Calculated properties

At the DFT-r2SCAN level, ordered MnSe0.5Te0.5 (C222) shows a largest on-site spin moment of 4.123 μ_B.

At the DFT-PBE level, Cu2CoSnSe4 (C2) ((001) plane strained biaxially by +3%) shows a net spin moment of 0.00 μB/atom.

According to GFN1-xTB (tight binding), ordered Si0.25Ge0.75 (P-4m2) has an average volume per atom of 23.7 Å³ per atom.

According to LAK, Ga3PAs2 (I-4m2) has a theoretical band-gap energy of 1.47 eV.